CaPd4In2Ga (space group R-3m); DFT-r2SCAN; mean Bader charge (Ca) 1.39 e; mean Bader charge (Pd) -0.70 e; mean Bader charge (In) 0.43 e; mean Bader charge (Ga) 0.56 e
SrNiRhGe2 (space group P4/nmm); DFT-r2SCAN; plasma frequency 4.04 eV; rms Fermi velocity 5.22 ×10⁵ m/s; resistivity times mean free path 16.6 ×10⁻¹⁶ Ω m²; lowest plasma frequency 3.28 eV; highest plasma frequency 4.37 eV; resistivity times mean free path along best axis 13.8 ×10⁻¹⁶ Ω m²